compound & system & functional & remark & result \\
\hline
a free-standing (001) film of 4 cation layers cut from polar orthorhombic (Pca21) ZrO2 & polar axis c, 1×2 cell, with 1 × (O²⁻ added on the positive face and O²⁻ taken off on the negative face) per 53 Å² cell & HSE06 on r2SCAN+rVV10 geometries & not checked against measurements; it may have no barrier to the lower form; rough, as the bare film leaves this phase; only metastable & surface charge-pair formation energy E$_f$ with respect to the clean film (per pair, negative when favoured) 2.954 eV \\
a free-standing (001) film of 6 cation layers cut from polar orthorhombic (Pca21) HfO2 & polar axis c, with 2 H2O taken up on each face and 1 × (H⁺ taken off on the positive face and H⁺ added on the negative face) per 26 Å² cell & r2SCAN+rVV10 & not checked against measurements; rough, as the bare film leaves this phase & ΔE$_{ads}$ per cell for H$_2$O on the clean film (negative for exothermic adsorption) -6.779 eV \\